Computed values

CaCu4EuMg4 in P-1, triclinic by r²SCAN (remark: doubtful: it includes the strain energy of another functional's geometry) => enthalpy of formation -0.1 eV per atom
Fe6Mn3Ni4Pd2 in P-1, triclinic by PBEsol (remark: doubtful) => total magnetic moment per atom 0.6 μ_B/atom
C12H36Br2P4Tc in I-42m, tetragonal, at p = 1 GPa by rVV10 => volume 9 Å³ per atom
AlBiO3 in C2/m, +2% biaxial strain in the (001) plane by PBEsol (remark: doubtful: two programs disagree under PBEsol) => harmonic average of the effective mass of holes over crystal directions 2.034 m0